First-principles data

Q: What does DFT-PBEsol give for MnCo2Ni5 (space group Fmm2)?
A: The density of states within about 0.4 eV of the Fermi energy is 1.157 states/eV per atom, the spin polarisation in the vicinity of the Fermi level is -46.22 % and the largest single-site spin moment (m$_{max}$) is 3.110 Bohr magnetons.

Task: estimate the DFT-r2SCAN result for the neutral niobium vacancy ($\mathrm{V_{Nb}}$) (14-fold site) in Nb$_4$Ru$_5$Zn (space group P4/mmm) (40-atom simulation cell).
Answer: density of states within about 0.4 eV of the Fermi energy 0.761 states/eV per atom

Task: estimate the r2SCAN+D3(BJ) result for V2S (space group P4/nmm).
Answer: density of states within about 0.4 eV of the Fermi energy 0.664 states/eV per atom

Q: What does r2SCAN+rVV10 give for a neutral Ni-on-Zr antisite in Zr2NiAsP (space group P63/mmc) (30-atom cell)?
A: The density of states within about 0.4 eV of the Fermi energy is 0.365 states/eV per atom.

Task: estimate the r2SCAN+SOC result for Ru substituting for Al (site 2 of 2) in D022 VAl3 (space group I4/mmm) (1 in 27).
Answer: density of states within about 0.4 eV of the Fermi energy 0.477 states/eV per atom

Q: What does r2SCAN+SOC give for Al substituting for Si (site 1 of 2) in HfWSi2C4 (space group P3m1) (1 in 8)?
A: The density of states within about 0.4 eV of the Fermi energy is 0.313 states/eV per atom.

Task: estimate the DFT-r2SCAN result for zinc on the magnesium site ($\mathrm{Zn_{Mg}}$) in SrMg$_4$La (space group F$\bar{4}$3m) (1 out of 16).
Answer: density of states within about 0.4 eV of the Fermi energy 0.748 states/eV per atom

Task: estimate the SCAN result for Zr$_3$N$_2$ (space group R$\bar{3}$c).
Answer: density of states within about 0.4 eV of the Fermi energy 0.471 states/eV per atom

Task: estimate the DFT-PBEsol result for lead on the aluminum site ($\mathrm{Pb_{Al}}$) (site 1 of 3) in Ca$_2$MgAu$_3$Al$_4$ (space group C222) (1 out of 12) (remark: doubtful: it relaxed to a cell whose proportions differ from the given one's by over 8%).
Answer: density of states within about 0.4 eV of the Fermi energy 0.487 states/eV per atom

Q: What does DFT-r2SCAN give for a neutral Au vacancy in YAuBi2 (space group C2/m) (32-atom cell)?
A: The density of states within about 0.4 eV of the Fermi energy is 0.414 states/eV per atom.

Q: What does optB88-vdW give for palladium on the rhodium site ($\mathrm{Pd_{Rh}}$) (site 1 of 2) in RhAl$_2$ (space group P$\bar{6}$2m) (dopant: Pd, 5.56%)?
A: The density of states within about 0.4 eV of the Fermi energy is 0.293 states/eV per atom.

Task: estimate the DFT-PBEsol result for Mo$_2$CrMn$_3$ (space group R$\bar{3}$m).
Answer: density of states within about 0.4 eV of the Fermi energy 1.329 states/eV per atom

Task: estimate the DFT-PBEsol result for a neutral Ge vacancy (site 3 of 6) in Sn3Ge7Si2 (space group C2) (36-atom cell).
Answer: density of states within about 0.4 eV of the Fermi energy 0.221 states/eV per atom

Q: What does HLE17 give for a neutral yttrium-on-strontium antisite ($\mathrm{Y_{Sr}}$) in SrYGa (space group P4/nmm) (24-atom simulation cell)?
A: The density of states within about 0.4 eV of the Fermi energy is 0.671 states/eV per atom.

Task: estimate the DFT-HSE06 result for a neutral titanium-on-tin antisite ($\mathrm{Ti_{Sn}}$) in Ti$_2$NbSn (space group Fm$\bar{3}$m) (32-atom simulation cell).
Answer: density of states within about 0.4 eV of the Fermi energy 0.683 states/eV per atom

Task: estimate the revTPSS result for Y$_2$AlCo$_2$Ir (space group C2/m).
Answer: density of states within about 0.4 eV of the Fermi energy 1.006 states/eV per atom

Task: estimate the DFT-PBEsol result for BaIrPtO$_6$ (space group P312).
Answer: density of states within about 0.4 eV of the Fermi energy 0.504 states/eV per atom, spin polarisation in the vicinity of the Fermi level -1.78 % and largest single-site spin moment (m$_{max}$) 0.775 Bohr magnetons

Task: estimate the r2SCAN+SOC result for a neutral platinum-on-palladium antisite ($\mathrm{Pt_{Pd}}$) (site 2 of 2) in Ba$_8$Pt$_2$Pd$_3$ (space group C2/m) (26-atom simulation cell).
Answer: density of states within about 0.4 eV of the Fermi energy 0.526 states/eV per atom

Task: estimate the vdW-DF3-opt1 result for TiWPt$_2$Si$_4$ (space group P4/mmm).
Answer: density of states within about 0.4 eV of the Fermi energy 0.501 states/eV per atom

Q: What does DFT-HSE06 give for neutral interstitial nitrogen ($\mathrm{N_{i}}$) in In$_4$AlN$_2$As$_3$ (space group P1) (30-atom simulation cell)?
A: The density of states within about 0.4 eV of the Fermi energy is 0.152 states/eV per atom.

Q: What does DFT-HSE06 give for Ga substituting for Si in CaAlSi (space group I41md) (1 in 10)?
A: The density of states within about 0.4 eV of the Fermi energy is 0.301 states/eV per atom.

Task: estimate the GAM result for CoNiZn$_2$ (space group Fm$\bar{3}$m).
Answer: density of states within about 0.4 eV of the Fermi energy 0.914 states/eV per atom

Task: estimate the DFT-HSE06 result for the neutral nitrogen vacancy ($\mathrm{V_{N}}$) in MnWN$_2$ (space group P6$_3$/mmc) (32-atom simulation cell).
Answer: density of states within about 0.4 eV of the Fermi energy 0.206 states/eV per atom, spin polarisation in the vicinity of the Fermi level 33.48 % and largest single-site spin moment (m$_{max}$) 4.059 Bohr magnetons

Q: What does r2SCAN+D3(BJ)-ATM give for silicon on the gold site ($\mathrm{Si_{Au}}$) in delta-AuSn (1 out of 16)?
A: The density of states within about 0.4 eV of the Fermi energy is 0.344 states/eV per atom.